Task: estimate the r2SCAN result for an O atom (bonded to 2 In, 1 Ga and 1 Zn; 3.80 Å from the defect) at an O vacancy holding two H (charge +2; as one H on metal and a hydroxyl; the missing O was bonded to 2 In, 1 Ga and 1 Zn; nearest metals Ga at 1.9 Å, In at 2.2 Å, In at 2.6 Å, Zn at 2.6 Å and Zn at 3.5 Å) in low-density amorphous InGaZnO₄ (4.75 g/cm³) (remark: such values missed their lab check; a learned potential made the glass).
Answer: ¹⁷O quadrupole coupling C_Q (eQV_zz/h) 4.17 MHz and EFG asymmetry parameter η 0.81